DFT results

Σ9 (771)/(-5-57)[1-10] asymmetric tilt grain boundary in rock-salt MgO
functional: r2SCAN
remark: not checked against measurements
work of separation (W_sep): 2.72 J/m²